Simulation summary

CaRh2 (Fd-3m), neutral Rh vacancy, 24-atom cell, Ca-rich | SevenNet-l3i5 (machine-learned potential) | formation energy 0.8 eV
rhombohedral ordered Hf$_{0.5}$Zr$_{0.5}$N (R-3m, no. 166), neutral N vacancy defect, 28-atom supercell, referenced to the pure elements | r2SCAN | formation energy 3.7 eV
monoclinic HfO$_{8}$Ti$_{2}$Zr (Cm, no. 8), neutral O vacancy defect (site 2 of 8), 36-atom supercell, referenced to the pure elements | r²SCAN+D3(BJ)-ATM (remark: doubtful: it includes the strain energy of another functional's geometry) | formation energy 6.0 eV
trigonal HfS$_{2}$Se$_{2}$Sn (P3m1, no. 156), neutral Sn vacancy defect, 24-atom supercell, referenced to the pure elements | MACE-MPA-0 (machine-learned potential) (remark: doubtful: it includes the strain energy of another functional's geometry) | formation energy 2.8 eV
trigonal CuTiW (P3m1, no. 156), neutral Cu-on-W antisite defect, 27-atom supercell, referenced to the pure elements | RPBE (remark: doubtful: it includes the strain energy of another functional's geometry) | formation energy -0.5 eV
Sc2InAlO6 (R3), neutral O vacancy (site 1 of 2), 40-atom cell, from the pure elements | r²SCAN+D3(BJ)-ATM | formation energy 6.2 eV
ZnN4H8Br2 (C2/m), neutral N-on-Br antisite, 30-atom cell, from the pure elements | rSCAN (remark: doubtful: it includes the strain energy of another functional's geometry) | formation energy 5.9 eV
PtCu3Al6 (P3m1), neutral Cu vacancy (site 2 of 3), 30-atom cell, from the pure elements | PBEsol | formation energy 0.5 eV